Q: What does RPBE on rescaled r2SCAN geometries give for the Ta_Ru + N_i defect complex in ruthenium (space group P6₃/mmc) (96-site supercell, 4.29 Å apart, sharing 1 host neighbour, N beside 6 Ru) (remark: not checked against measurements; may not be converged with the k-mesh)?
A: The binding energy (positive for attraction) is -0.019 eV.

Q: What does HSE06-D3(BJ)//r2SCAN+rVV10 with a CCSD(T) cluster correction give for the reaction SnH3* + H* → SnH2* + H2(g) (elimination from an adsorbed fragment; the group's H leaves with the other site's H) at two bonded surface atoms (Si-SnH3 and Si-H) on otherwise H-covered Si(110) (1.25 nm² cell) (remark: not checked against measurements; the path ends above the lowest product, and the step's own rise may be far lower; the path's product lies well above the lowest)?
A: The maximum rise in energy from any state to a later one on the full reaction and desorption profile is 2.21 eV.

Task: estimate the r2SCAN on r2SCAN+rVV10 geometries result for a C atom (in C2H5O; bonded to 2 H, O and C) of reacted EtOH (split into C2H5O (on Y) and H (on O)) on hydroxylated bixbyite Y₂O₃(111) substrate with 3.1 × 10¹⁴ bridging OH groups/cm² (coverage 0.52 per nm²) (remark: other products may be lower).
Answer: Q_Bader of C (ground state) 0.69 e, Bader charge of C with the core hole (hole charge included) -0.47 e and Bader electron gain ΔN of the adsorbate in response to core ionization (overestimates the transferred charge) 0.14

Q: What does PBEsol ΔSCF on r2SCAN+rVV10 geometries give for a surface O atom (bonded to Ga, and to In of the adsorbate; level with the adsorbate-free surface's top heavy atom) beside the adsorbed product of the step O-H* + InMe3 → O-InMe2* + CH4 on GaAs(110), with one OH on each top Ga and one H on each top As (coverage 0.74 per nm²) (remark: its lab check passed, but had no case like this; the surface is metastable, as it has a lower form; the product may have lower forms)?
A: The O 1s BE (vs. E_vac of the adsorbate-free surface, one-point calibration to experiment) is 533.71 eV.

Q: What does r2SCAN+rVV10 give for the reaction NH3(g) → N(surface) + 3/2 H2(g) on rearranged bare C54-TiSi₂(001) carrying 11.5 adsorbed N per nm² (1.57 nm² cell) (remark: not checked against measurements; a rebuilt layer, which a real surface needn't reach)?
A: The integral reaction energy at this coverage, averaged from zero coverage is -0.71 eV.

Task: estimate the HSE06 at r2SCAN's lattice result for a F–vacancy defect pair (F_C–V_Si) in 4H-silicon carbide (4H polytype, charge 0, C1 but nearly Cs symmetry, atom: the defect's F, with 3 Si as neighbours).
Answer: highest local vibrational mode (LVM) frequency with only this atom allowed to move 303 cm^-1

Q: What does RPBE give for a Ga DB backed by three N atoms near the interface of SiO₂ with the polar faces of Al₀.₂₅Ga₀.₇₅N (0.6 Å into the Al0.25Ga0.75N from interface 1, the metal face, (0001), of Al0.25Ga0.75N against SiO2, total charge 0, reaction: among the atoms of Ga-H + NH3, a step that breaks Ga-H, Ga-O and N-H and forms Al-N, Al-H, Ga-O and H-H) (remark: one path at one site in one model; the H2 is bound to the site; not checked against measurements)?
A: The ΔEIS relative to a lone neutral passivated DB and NH₃ gas is -0.63 eV and the product-state energy referenced to the isolated neutral passivated defect and gaseous NH₃ is 0.27 eV.

Task: estimate the DFT-HSE06 result for a Ge–Zn defect pair (Ge_In–Zn_In) in cubic indium oxide (charge +1, spin 1/2, on the In site with 6 O at a mean 2.18 Å and the In site with 6 O at a mean 2.19 Å, about C1 symmetry, nucleus: Zn with 5 O at 2.04 to 2.19 Å, part of the defect, 2.19 Å from the atom with the most spin) (remark: a lower, rearranged state exists; the isotropic part lacks core polarization).
Answer: principal component of A(⁶⁷Zn) with the smallest absolute value -37.5 MHz, ⁶⁷Zn principal hyperfine coupling constant (intermediate in magnitude) -40.2 MHz and ⁶⁷Zn HFC tensor eigenvalue of greatest magnitude -46.5 MHz

Q: What does r2SCAN+rVV10 give for an N atom (bonded to H and 2 C, and to Cu of the surface) of intact adsorbed HNEt2 on pristine copper (111) substrate (coverage 1.14 per nm²)?
A: The d_N-H is 1.02 Å, the minimum bond distance r_min(N–C) is 1.48 Å, the longest N–C bond is 1.49 Å, the N(adsorbate)-Cu(surface) bond distance is 2.13 Å and the vertical distance above the highest heavy atom of the adsorbate-free surface is 2.3 Å.

Q: What does G0W0 from r2SCAN + r2SCAN+rVV10 relaxation energies give for Ge-site Pd in Ge₄SeS₃ (space group P-1) (an ordered alloy, on the 2i site with 2 S + 1 Se neighbours at a mean 2.48 Å) (remark: less sure for a partly filled d or f shell; a charge may not be stable; not converged with the cell's size; not checked against measurements)?
A: The (0/1−) CTL above the VBM is 0.67 eV and the (1−/2−) CTL above the VBM is 0.90 eV.

Task: estimate the B3LYP-D4/C-PCM with no outer waters result for aqueous [Ti(C3H5O3)(OH)(H2O)3]²⁺ (distorted octahedral, singlet, ligand bound by 1 alcohol O and 1 carboxyl O, protonated at carboxyl O; ligand, in any protonation state: L-lactate).
Answer: O-H bond distance (most positive H) 0.973 Å, zero-point energy 452.6 kJ mol⁻¹ and co-ordination number of the titanium centre 6

Task: estimate the harmonic transition-state theory on rev-vdW-DF2 result for the reaction Hf(HI)(NH)I3* → Hf(NH)I3* + HI* on Hf/N-terminated HfN(100) (remark: this method missed its lab check on barriers; freeing the products takes more than this barrier; a reactant or product has no intact minimum).
Answer: log₁₀ of the forward rate constant kf (s⁻¹) at 200 °C 10.5, log₁₀ of the forward rate constant kf (s⁻¹) at 300 °C 10.8 and log₁₀ of the forward rate constant kf (s⁻¹) at 400 °C 11.1

Task: estimate the DD-r2SCAN result for O-site C in hexagonal lanthanum oxide (net spin 0 μB at charge +4 and 1 μB at charge +3, in a metastable form at charge +3) (remark: it has rearranged away from the named sites; one charge is never the lowest (negative U); such barriers missed their lab check, and real ones can be far lower).
Answer: Marcus barrier height for electron trapping at the defect with charge +4 0.14 eV

Task: estimate the r2SCAN+rVV10 with HSE06 band edges result for interstitial O in 2H-MoTe2 (space group P63/mmc) (in the growth that favours it most, with chemical potentials relative to the elements of -2.78 eV for O) (remark: a lower state may be missing; not checked against measurements).
Answer: formation energy at the VBM for charge state +2 2.51 eV, formation energy at the VBM for charge state 0 2.07 eV, formation energy at the VBM for charge state -1 3.26 eV and defect formation enthalpy with the Fermi energy at midgap 2.07 eV

Task: estimate the RPBE//r2SCAN+rVV10 result for the etch step (*O)2SiCl2 + HCl(g) + H2O(g) → (*O)SiCl3 + *OH + H2O(g) (HCl breaking the Si-O back bond, with H2O as the proton's relay) on α-quartz SiO₂(0001) surface with 9.7 geminal OH groups per nm² (1.44 nm² cell) (remark: r2SCAN+rVV10 missed its lab check on barriers; a lower path may exist; a proton is already shared or passed in the adsorbed state).
Answer: E_act (adsorbed reactants → TS) 2.77 eV

Task: estimate the DFT-HSE06 result for interstitial oxygen in amorphous InGaZnO₄ quenched at 270 K/ps (mean over sites) (remark: a learned potential made the glass; not checked against measurements; it may sooner change its charge at most sites; a lower hop is often missed).
Answer: lowest single-hop barrier (charge 0, the O-O bond passes to another pair of O) 1.43 eV

Task: estimate the LAK on r2SCAN geometries result for an O atom (bonded to 1 Ga and 3 Zn at 1.87 to 2.07 Å) in gallium zinc oxide (amorphous, 1 Ga per 1 Zn) (defect-free, quenched sample 7) (remark: such values missed their lab check; a learned potential made the glass).
Answer: NQCC C_Q for ¹⁷O 2.96 MHz

Task: estimate the HSE06 ΔSCF result for a Si atom (bonded to 3 Si at 2.35 to 2.49 Å; 2.1 Å from the defect's centre; 0.6 Å into the Si from the interface) at a Si vacancy (charge 0; 2.0 Å into the Si from the interface) in a stack of commensurately grown Si₀.₅Ge₀.₅ on the (001) surface of silicon (remark: atoms' shifts narrowly missed their lab check; one small model of the interface; the frozen core made Si's shifts 12% too large in test molecules).
Answer: change in the same atom's Si 2p binding energy on introducing the defect -0.09 eV

Task: estimate the transition-state theory with Eckart tunneling on PBE0-D3(BJ)//ωB97X-D3(BJ) result for the exchange reaction Rh(CH₂CHCH₂)₃(g) + TiCl₄(g) → Rh(CH₂CHCH₂)₂Cl(g) + Ti(CH₂CHCH₂)Cl₃(g) (remark: not checked against measurements; part of the path wasn't followed, so the barrier may be higher; a lower saddle may exist).
Answer: decadic logarithm of the reaction rate constant in cm³ per molecule per second at 100 °C in the high-pressure limit -24.1, decadic logarithm of the reaction rate constant in cm³ per molecule per second at 200 °C in the high-pressure limit -22.4, decadic logarithm of the reaction rate constant in cm³ per molecule per second at 300 °C in the high-pressure limit -21.3 and decadic logarithm of the reaction rate constant in cm³ per molecule per second at 400 °C in the high-pressure limit -20.4

Q: What does PBE0-D3(BJ)/SMD//B3LYP-D4 give for the aqueous cleavage of the Si-N bond of Si(NHSiH3)F2-NHSiH3 (a cluster model of silicon nitride) by F⁻ with NH4⁺ (3 further explicit waters, etchant at 1 mol/L, its parts already together, an alternative to the lowest path found, associative path) (remark: this method missed its lab check; ωB97M-V's Si-N barriers are far below those from measured etch rates)?
A: The ΔG‡(25 °C, largest rise from reactants or any earlier minimum) is 53.9 kJ mol⁻¹.

Task: estimate the LAK on r2SCAN geometries result for a Zn atom (bonded to 3 O and 1 H; to 4 O without the defect; 1.71 Å from the defect) at an O vacancy with one H 2.3 Å away (charge -1; as H on metal; the missing O was bonded to 2 In and 1 Zn; the metals nearest to the vacant site are In at 1.6 Å, In at 1.8 Å, Zn at 2.3 Å, Zn at 2.8 Å and Zn at 3.3 Å) in a-InGaZnO (In:Ga:Zn = 2:1:2) (remark: such values missed their lab check; a learned potential made the glass; metals trap two of the electrons, and in HSE06 such forms are almost never as stable as charge +1).
Answer: electric quadrupole interaction constant C_Q(⁶⁷Zn) 34.4 MHz

Task: estimate the binary-encounter-Bethe (BEB) theory on G0W0 levels//ωB97X-D3(BJ) result for gaseous In(hfac) (name: (hexafluoroacetylacetonato)indium) (remark: this method missed its lab check).
Answer: maximum total electron-impact ionization cross section 22.3 Å²

Q: What does DFT-r2SCAN give for polar orthorhombic Hf₀.₅Zr₀.₅O₂ (No. 29) with 1.56% of the anions replaced by C and 1.56% of the O sites vacant to balance charge (stress-free, one quasi-random Hf16Zr16CO62 cell, uniform polarization reversal with the polar and spacer layers swapping roles) (remark: not checked against measurements)?
A: The barrier height for polarization switching is 46.6 meV per formula unit, the energy offset of the reversed-polarization state from the starting state, without dopant migration is 16.8 meV per formula unit and the Ps along c (ΔP/2) is 47.1 μC cm⁻².

Q: What does DFT-r2SCAN give for a Zn atom (bonded to 3 O; 3.89 Å from the defect) at an O vacancy (charge 0; the missing O was bonded to 1 Ga and 3 Zn; nearest metals Zn at 1.6 Å, Zn at 1.7 Å, Ga at 1.8 Å, Zn at 2.3 Å and Zn at 3.5 Å) in amorphous Ga-Zn oxide (Ga:Zn = 1:2) (remark: not checked against measurements; a learned potential made the glass; with the core hole its sign may differ)?
A: The Zn 1s BE shift (initial state only) vs. mean Zn BE of the defect-free film is 0.95 eV and the defect-induced initial-state shift in the Zn 1s binding energy of the same atom is 0.00 eV.